formula & space group & system & method & remark & result \\
\hline
titanium tungsten germanide (Ti$_{2}$WGe$_{6}$) & C222, no. 21 & - & DFT (PBEsol) & without LO-TO splitting & top optical phonon 298 cm⁻¹ \\
NbSTe & R3m, no. 160 & sheet, 3-layer & rSCAN & - & density of states within about 0.2 eV of the Fermi level 1.037 states/eV per atom \\